(111) facet of CaF2, reaction Ca(CO)* + 2 F* → Ca vacancy + CaF2(CO)(g) at a top Ca atom (originally bonded to 7 F), 1.52 nm² surface cell by rev-vdW-DF2//r2SCAN+rVV10 (remark: not checked against measurements) -> E_des of the etch product 5.78 eV
a-In-Zn-O (cation ratio In:Zn = 1:1), O atom (of a hydroxyl; neighbours Zn at 2.13 Å (which has 4 O), In at 2.24 Å (6 O), In at 2.40 Å (5 O); H at 0.990 Å; 0.99 Å from the defect) at interstitial H (charge +1; as a hydroxyl; nearest metals Zn at 2.2 Å, In at 2.6 Å, In at 2.7 Å, In at 2.7 Å and In at 2.9 Å) by HSE06 ΔSCF on r2SCAN geometries (remark: a learned potential made the glass; without the cell's charged background, about 0.2 eV higher per unit of positive charge) -> O 1s binding energy relative to the average for oxygen in the defect-free film 1.27 eV